According to r²SCAN, a substitutional fluorine impurity (F_O) in an amorphous oxide of Ga and Zn in the atomic ratio 5:1 (O site originally coordinated by three Ga atoms at 1.84, 1.92 and 1.96 Å) (remark: a learned potential made the glass; not checked against measurements; one site in one model) has a transition level below conduction band (+1/-1) of -0.64 eV.

At the GGA-PBEsol level, interstitial H in a stack of amorphous SiO₂ between TiN(001) electrodes with 1.7 extra O per nm² (3.2 Å deep in the electrode from interface 1, areal density 8.6×10¹³ cm⁻²) (remark: one site in one model; only its sign was checked against measurements) shows a shift of the electron barrier (positive if the effective work function rises) of 0.00 eV.

According to r2SCAN+rVV10, ZrO₂ (polar orthorhombic, No. 29) doped with Y on 12.5% of cation sites and F on 6.25% of anion sites (stress-free, one Zr₂₈Y₄O₆₀F₄ SQS, monodomain, 1 = long axis, 3 = polarization direction with fluorite as the nonpolar reference) (remark: not checked against measurements) has a piezoelectric constant e33 of -1.37 C/m², a piezoelectric constant e31 of -1.27 C/m², a piezoelectric constant e32 of -1.49 C/m², a piezoelectric constant e15 of -0.17 C/m² and a piezoelectric constant e24 of 0.66 C/m².

At the TASK level, CrB-type VB in No. 63 (remark: not checked against measurements) shows a ballistic conductance per area (across the (001) plane) of 0.603 ×10¹⁵ S/m², a ballistic conductance per area (across the (100) plane) of 0.469 ×10¹⁵ S/m², a ballistic conductance per area (across the (010) plane) of 0.594 ×10¹⁵ S/m², a ballistic conductance per area (across the (110) plane) of 0.487 ×10¹⁵ S/m², a ballistic conductance per area (across the (101) plane) of 0.533 ×10¹⁵ S/m² and a ballistic conductance per area (across the (011) plane) of 0.604 ×10¹⁵ S/m².